- hcp Tb: r²SCAN+D4 unit-cell parameter a 3.623 Å, lattice constant c 5.704 Å; vs expt.: a = 3.599, c = 5.696 Å
- ZrCl3 in P63/mcm, no. 193: r2SCAN meta-GGA unit-cell parameter a 6.592 Å, lattice constant c 6.043 Å; vs expt.: a = 6.38 Å (β-TiCl3 type, X-ray diffraction)